Computed values

Within transition-state theory on HSE06-D3(BJ) on r²SCAN+rVV10 geometries, the system of one NH3 molecule and an unsupported graphene layer with a benzene-like C6 unit cut out and each of the 6 rim atoms functionalized with one H (remark: not checked against measurements; rough, by a factor of ten or more; no tunnelling) is found to have a log10 of the permeation rate per pore in s⁻¹ from the gas at 1 bar and 25 °C of -28.7 and a log10 of the permeation rate per pore in s⁻¹ from the gas at 1 bar and 400 °C of -10.2.

the surface dissociation step AlHF* + * → AlH* + F* on Al/Rh-terminated RhAl(110) was studied in r²SCAN+rVV10//rev-vdW-DF2 (remark: this method puts whole depositions too far uphill; a bond is so stretched that an adsorbate may be little more than its pieces), where its reaction energy E_rxn, non-interacting separate adsorbates equals 1.45 eV.

Within HSE, oxygen vacancy in amorphous indium–gallium–zinc oxide (In:Ga:Zn atomic ratio 3:1:1) (avg. of 3 O sites, NN = 3 In) (remark: a learned potential made the glass; not checked against measurements; the RPA puts such levels lower in energy; leaves out sites that trap nothing; some of its traps are shallow in r2SCAN, and may ionise in a larger cell) is found to have an ε(+2/0) below the CBM, with both charge states at the same site of 0.05 eV.

The reaction OH* + ethanedithiol → C2H5S2* + H2O (ethanedithiol = 1,2-ethanedithiol) on amorphous SiO2 with 4.1 OH per nm² (1.45 nm² cell) was studied in r²SCAN+rVV10 (remark: this method missed its lab check on barriers; one patch of a glass that a learned potential made; the slab has a lower form), where its ΔE‡ (from the adsorbed state) equals 1.60 eV and its ETS relative to the separated reactants equals 0.71 eV.

Within RPBE ΔSCF on r²SCAN+rVV10 geometries, a C atom (bonded to 2 H, C and Ru) of intact adsorbed RuCpEt(CO)2 on Ru(0001) surface with a 1/4 ML p(2×2) oxygen adlayer in hcp hollow sites (θ = 0.99 nm⁻²) (remark: its lab check passed, but had no case like this; at best metastable, as a reacted form is lower) is found to have an EB(C 1s) (EF = 0, calibrated to one experimental line) of 283.53 eV.

Within rev-vdW-DF2, the surface dissociation step AlH3Cl* + * → AlH3* + Cl* on Al/Co-terminated CoAl(110) (remark: this method puts whole depositions too far uphill) is found to have a reaction energy E_rxn, non-interacting separate adsorbates of -0.18 eV.

Within r²SCAN with HSE06 band edges, C substituting for Zr (C_{Zr}) in ferroelectric orthorhombic ZrO2 (under the most favourable growth conditions for the dopant, Δμ_C = -1.89 eV and Δμ_Zr = -8.99 eV relative to the elemental phases) (remark: not checked against measurements) is found to have a defect formation energy of the +4 charge state for EF at the valence band edge of -1.08 eV, a defect formation energy of the +3 charge state for EF at the valence band edge of -0.43 eV, a defect formation energy of the +2 charge state for EF at the valence band edge of 0.33 eV, a defect formation energy of the 0 charge state for EF at the valence band edge of 1.99 eV, a defect formation energy of the -1 charge state for EF at the valence band edge of 6.67 eV and a defect formation energy of the -2 charge state for EF at the valence band edge of 10.13 eV.

An O atom (in C4H8O; bonded to C, and to Si of the surface) of reacted butanal (inserted into a surface Si-Si bond) on Si(100)-(2×1), with one Cl on each dimer atom (coverage 0.85 per nm²) was studied in HSE06 ΔSCF on r²SCAN+rVV10 geometries (remark: not checked against measurements; other products may be lower), where its core-level O 1s binding-energy shift (relative to O bonded to C in gaseous butanal) equals -1.05 eV.

corundum V2O3 [R-3c] was studied in r²SCAN+rVV10//rev-vdW-DF2 (remark: not checked against measurements; open d shells are described poorly without a U; a lower electronic state may exist), where its E_f equals -2.7 eV per atom. Experiment gives it a formation enthalpy of -1213 kJ/mol, or -2.514 eV/atom (298 K).

the reaction Ta((CH3)3CN)(N(CH3)2)* → Ta((CH3)3CN)* + N(CH3)2* on Al-terminated Al3Ta(110) was studied in RPBE//rev-vdW-DF2 (remark: an earlier saddle may be higher), where its activation energy from the adsorbed reactant equals 1.13 eV.

dicobalt hexacarbonyl tert-butylacetylene adsorbed on bare C54-TiSi2(001) (molecular adsorption, coverage 0.64 nm⁻²) was studied in r²SCAN+rVV10 (remark: not checked against measurements; partly dissociated, with a bond stretched by over 18%; the thin slab distorts; the surface is metastable, as it has a lower form), where its adsorption energy (negative if bound) equals -4.92 eV.

Ru(CO)5* dissociation to Ru(CO)4* + CO* on RuAl(100)-Al was studied in harmonic transition-state theory on RPBE//rev-vdW-DF2, where its log10 k_fwd (s⁻¹) at 200 °C equals 13.0, its log10 k_fwd (s⁻¹) at 300 °C equals 13.1, its log10 k_fwd (s⁻¹) at 400 °C equals 13.1, its log₁₀(k_−1/s⁻¹), reverse step, per site with θ = 1 for each reacting adsorbate, T = 300 °C equals 1.5 and its log10 of the probability of reaction per surface impingement from the gas at 300 °C equals -3.2.